DFT results

Calculations on D022 TaAl3 (space group I4/mmm) (+2% biaxial strain in the (001) plane, other dimensions held) with SCAN yield a D(E) averaged from about 0.2 eV below to about 0.2 eV above EF of 0.160 states/eV per atom, a Fermi-surface average of vF of 3.241 10⁵ m/s, a strain energy per atom of 13.55 meV per atom and a mean biaxial stress (tension positive) of 6.613 GPa.
Calculations on HfNi₂As₂ (space group P3̄m1) with DFT (LDA) yield a D(E) averaged from about 0.2 eV below to about 0.2 eV above EF of 0.546 states/eV per atom.